{"formula": "La₅Y₃O₁₂(111)", "sg": "I2₁2₁2₁, #24", "xc": "r²SCAN", "surface energy σ [J/m²]": 0.83}
{"formula": "Cs₂NaYBr₆(010)", "sg": "P2₁/c, #14", "xc": "r²SCAN", "surface energy σ [J/m²]": 0.19}
{"formula": "sodium digermanate(100)", "sg": "Ima2, #46", "xc": "r²SCAN", "surface energy σ [J/m²]": 0.88}
{"formula": "CaMgGe₃(100)", "sg": "Pm3̄n, #223", "xc": "r²SCAN", "remark": "perhaps lowered by a distortion", "surface energy σ [J/m²]": 0.43}
{"formula": "HgCd₃Te₈(213̄1)", "sg": "R3̄, #148", "xc": "r2SCAN+rVV10", "remark": "perhaps lowered by a distortion", "surface energy σ [J/m²]": 0.38}
{"formula": "Y6Pt7Ag", "sg": "R-3", "case": "(10-10) surface", "xc": "r²SCAN", "surface energy σ [J/m²]": 1.21}
{"formula": "FeZn2", "sg": "P4/mmm", "case": "(301) surface", "xc": "r²SCAN", "surface energy σ [J/m²]": 1.22}
{"formula": "InAlO₃(021)", "sg": "Pna2₁, #33", "xc": "r²SCAN", "remark": "may be polar", "surface energy σ [J/m²]": 1.52}
{"formula": "SrAs(013)", "sg": "Immm, #71", "xc": "r²SCAN", "surface energy σ [J/m²]": 0.55}
{"formula": "Ca₅LaGe₃(0001)", "sg": "P3m1, #156", "xc": "GGA-PBEsol", "surface energy σ [J/m²]": 0.55}
{"formula": "L12 YPt3", "sg": "Pm-3m", "case": "(111) surface", "xc": "r²SCAN", "surface energy σ [J/m²]": 1.70}
{"formula": "BaCaSiO₄(010)", "sg": "Pnma, #62", "xc": "r²SCAN", "surface energy σ [J/m²]": 1.00}